First-principles data

DFT (r2SCAN) predicts that H at an interstitial site in a-SnO₂ (in charge state +1, bonded as H–O(Sn)2 with O–Sn distances 2.04, 2.17 Å, next O 2.12 Å from H) (remark: a learned potential made the glass; this method's wavenumbers just missed their lab check) has a harmonic O-H stretching frequency of 3534 cm⁻¹, a d_O-H of 0.978 Å and a Bader charge of H of 0.61 e.